First-principles data

LDA run on NiFeS4 (P2/m) finished: cell volume per atom = 13.5 A^3/atom